DFT results

Compound; Symmetry; Case; Functional; Remark; Result
tetragonal ZnBaAsF; P4/nmm, tetragonal; substitutional C impurity at the As site (C_{As}), in the growth that favours it most; r2SCAN with HSE06 band edges; further charges may be stable; "formation energy with Fermi level at valence band top (charge 0) 2.99 eV; formation energy with Fermi level at valence band top (charge -1) 3.46 eV"
rhombohedral HfBa4O6; R-3c, rhombohedral; (11-20) slab, outermost layer 2 Ba, subsurface 2 O; DFT (r2SCAN); -; outer atoms move out from slab middle (Ba) -0.20 Å
trigonal Ca2SrSe3; P-3m1, trigonal; Se self-interstitial (Se_{i}); hybrid DFT (HSE06); -; "transition level above valence band (+2/+1) 0.11 eV; transition level below conduction band (+2/+1) 2.85 eV; transition level above valence band (+1/0) 0.28 eV; transition level below conduction band (+1/0) 2.68 eV"
orthorhombic FeTaGe; Pnma, orthorhombic; (101) slab, outermost layer TaGe, subsurface Ta; DFT (r2SCAN); -; work function 4.3 eV
cubic Mg2Li2P3O9N; P2_13, cubic; O vacancy (V_{O}), site 12b at 0.01 0.89 0.21; r2SCAN with HSE06 band edges; further charges may be stable; "transition level above valence band (+2/0) 2.56 eV; transition level below conduction band (+2/0) 4.89 eV; transition level above valence band (0/-1) 5.96 eV; transition level below conduction band (0/-1) 1.49 eV; transition level above valence band (-1/-2) 6.70 eV; transition level below conduction band (-1/-2) 0.75 eV"
SrHfSi3O9; P-6c2; Sr vacancy; r2SCAN with HSE06 band edges; further charges may be stable; emission width at 300 K (electron capture at charge -1) 0.86 eV
ilmenite-type ZnSnO3; R-3; Li on Zn's site; r2SCAN with HSE06 band edges; further charges may be stable; "unpaired electrons (charge 0) 1; unpaired electrons (charge -1) 0.00"
Cs2UO2(P2O7); Pmmn; interstitial Cs; r2SCAN with HSE06 band edges; further charges may be stable; "unpaired electrons (charge +1) 0.00; unpaired electrons (charge 0) 1"
Cu2CdGeTe3S; Cm; F on Te's site, site 2a at 0.63 0 0.19; r2SCAN+rVV10 with HSE06 band edges; -; "transition level above valence band (+1/-1) 0.46 eV; transition level below conduction band (+1/-1) 0.29 eV"
monoclinic RbCs2Ge2Br7; C2/m, monoclinic; H interstitial (H_{i}); r2SCAN+rVV10 with HSE06 band edges; -; "transition level above valence band (+1/0) 0.41 eV; transition level below conduction band (+1/0) 1.36 eV; transition level above valence band (0/-1) 0.47 eV; transition level below conduction band (0/-1) 1.30 eV"
orthorhombic NiPr2BaO5; Immm, orthorhombic; (011) slab, outermost layer half a plane of Ba, subsurface O; r2SCAN+U; -; surface energy 1.0 J/m²
cubic Ru2Gd2O7; Fd-3m, cubic; (110) slab, outermost layer half a plane of O, subsurface half a plane of GdRu, half a plane of O and GdRuO3, from the bulk band edges; DFT (r2SCAN); -; electron affinity 4.1 eV